Calculations on PtK4P2S8 [P-1] with MACE-MPA-0+D3(BJ) (machine-learned potential) yield a formation energy of -0.94 eV/atom.